First-principles data

Compound; Space group; System; Method; Result; measured
spinel GeNi2O4; -; +2% biaxial strain in the (001) plane, other dimensions held; r2SCAN+rVV10; "maximum spin magnetic moment on a single atom 1.682 μB; ΔE vs. the undeformed cell 11.35 meV atom⁻¹; average in-plane normal stress (+ tensile, − compressive) 8.801 GPa"; unstrained GeNi2O4 (spinel, Fd-3m): ordered moment = 2.2 μB (for Ni, neutron diffraction)
W2Al; I4/mcm; on the lattice of Nb2Al; HSE06 hybrid DFT; computed band gap Eg 0.00 eV; -
strontium platinum hydride Sr2PtH4; I4/mmm; -; DFT (PBEsol); volume 14.0 Å³ per atom; -
ordered In0.25Ga0.5Al0.25Sb; Amm2; -1% biaxial strain in the (100) plane; MACE-MPA-0 (machine-learned potential); min. optical phonon freq. at Γ (imag. as negative) 41.11 1/cm; -